Calculated properties

diamond cubic Si (Fd-3m), As on Si's site next to S on Si's site, charge +1, atom: S with 3 Si at 2.27 to 2.28 Å, part of the defect by r²SCAN ΔSCF (remark: such values missed their lab check, which had only other elements; one k-point can split like atoms by about 0.3 eV; less sure, as charge may have moved towards the hole) -> S 2p BE shift referenced to the sulfur-on-silicon defect with charge 0 0.21 eV, final-state relaxation contribution to the S 2p BE shift (reference: S on the Si sublattice at charge 0) 0.39 eV